First-principles data

Q: What does HSE06 give for a pair made of Mg incorporated on the In sublattice and N incorporated on the O sublattice in bixbyite indium(III) oxide (space group #206) (charge +2, spin 1, on the In site with 6 O at a mean 2.19 Å, about C1 symmetry, nucleus: In with 5 O at 2.07 to 2.19 Å, 3.07 Å from the atom with the most spin) (remark: the isotropic part lacks core polarization)?
A: The smallest-magnitude principal value of the ¹¹⁵In hyperfine tensor is -8.59 MHz, the ¹¹⁵In A-tensor principal component (middle in magnitude) is -10.2 MHz and the largest-magnitude principal value of the ¹¹⁵In hyperfine tensor is -10.5 MHz.